Computed values

According to B3LYP-D4/C-PCM, the first intermediate in the aqueous cleavage of the Si-O bond of Si(OH)3-OSi(CH3)3 (a cluster model of a silylated oxide or low-k film) by H3PO4 (3 further explicit waters, etchant at 1 mol/L, associative path; at this point: adduct) has a Si-O distance (bond to the leaving group) of 1.642 Å.
At the B3LYP-D4/C-PCM level, the second activated complex formed as water breaks the Si–O bond of SiF3-OSi(OH)F2 (a cluster mimicking SiO2) with the help of H3PO4 in an aqueous medium (3 further explicit waters, etchant at 1 mol/L, associative path; at this point: H transfer) shows a Si-O distance (bond to the leaving group) of 1.668 Å and a magnitude of the imaginary frequency of 331 cm-1.
At the B3LYP-D4/C-PCM level, the intermediate in the aqueous cleavage of the Si-O bond of Si(OSiH3)2(OH)-OH (a cluster model of SiO2) by HF with HCl (3 further explicit waters, etchant at 1 mol/L, its parts already together, associative path; at this point: adduct) shows a Si-O distance (bond to the leaving group) of 1.877 Å, a Si-F distance (new bond) of 1.709 Å and an angle between the new bond and the bond to the leaving group of 179 degrees.
At the B3LYP-D4/C-PCM level, the fourth transition state in the aqueous cleavage of the Si-O bond of Si(NH2)3-OSiH3 (a cluster model of silicon oxynitride) by HF with H3PO4 (3 further explicit waters, etchant at 1 mol/L, its parts already together, associative path; at this point: Si-O forms and H transfer) shows a Si-O distance (bond to the leaving group) of 1.629 Å, a magnitude of the imaginary frequency of 76 cm-1, a Si-O distance (forming bond) of 3.093 Å and an angle between the forming bond and the bond to the leaving group of 172 degrees.
According to B3LYP-D4/C-PCM, the third intermediate in the aqueous cleavage of the Si-O bond of Si(OSiH3)(OH)2-OH (a cluster model of SiO2) by two HF (3 further explicit waters, etchant at 1 mol/L, its parts already together, associative path; at this point: adduct) has a Si-O distance (bond to the leaving group) of 1.855 Å, a Si-F distance (new bond) of 1.713 Å and an angle between the new bond and the bond to the leaving group of 179 degrees.
According to B3LYP-D4/C-PCM, the second transition state in the aqueous acid hydrolysis of the Si-O bond of Si(OH)3-OSi(OH)3 (a cluster model of SiO2) by H3O⁺ (6 further explicit waters, etchant at 1 mol/L, associative path; at this point: Si-O breaks and 2 H transfers) has a Si-O distance (bond to the leaving group) of 1.993 Å and a magnitude of the imaginary frequency of 132 cm-1.
According to B3LYP-D4/C-PCM, the intermediate of OH⁻-mediated Si-O bond cleavage in Si(CH3)(OH)2-OSiH3, a cluster model of low-k organosilicate glass, in aqueous solution (no further explicit waters, etchant at 1 mol/L, associative path; at this point: adduct) has a Si-O distance (bond to the leaving group) of 1.820 Å.
According to B3LYP-D4/C-PCM, the intermediate in the aqueous cleavage of the Si-O bond of Si(CH3)(OH)2-OSiH3 (a cluster model of a low-k organosilicate) by HF2⁻ (2 further explicit waters, etchant at 1 mol/L, associative path; at this point: adduct) has a Si-O distance (bond to the leaving group) of 1.684 Å, a Si-F distance (new bond) of 1.785 Å and an angle between the new bond and the bond to the leaving group of 89 degrees.
According to B3LYP-D4/C-PCM, the second transition state in the aqueous cleavage of the Si-O bond of Si(C(CH3)3)(OH)2-OSiH3 (a cluster model of a low-k film or a silane's monolayer) by H3PO4 (3 further explicit waters, etchant at 1 mol/L, associative path; at this point: H transfer) has a Si-O distance (bond to the leaving group) of 1.869 Å and a magnitude of the imaginary frequency of 381 cm-1.
According to B3LYP-D4/C-PCM, the first intermediate on the reaction path for Si–O cleavage by OH⁻(aq) in SiO2 modeled as the SiF3-OSi(OH)3 cluster (4 further explicit waters, etchant at 1 mol/L, associative path; at this point: adduct) has a Si-O distance (bond to the leaving group) of 1.621 Å.
At the B3LYP-D4/C-PCM level, the intermediate in the aqueous cleavage of the Si-O bond of Si(OH)3-OAl(OH)2(H2O) (a cluster model of a silicate of Al) by H3PO4 (3 further explicit waters, etchant at 1 mol/L, associative path; at this point: adduct) shows a Si-O distance (bond to the leaving group) of 1.743 Å.
According to B3LYP-D4/C-PCM, the second transition state in the aqueous cleavage of the Si-O bond of Si(CH2CH2CF3)(CH3)2-OSiH3 (a cluster model of a silylated oxide or low-k film) by HF (3 further explicit waters, etchant at 1 mol/L, associative path; at this point: Si-O breaks and 2 H transfers) has a Si-O distance (bond to the leaving group) of 1.874 Å and a magnitude of the imaginary frequency of 499 cm-1.